{"formula": "Ba4AsBr2Cl3", "sg": "Imm2", "xc": "PBEsol", "cell volume per atom [Å³ per atom]": 37}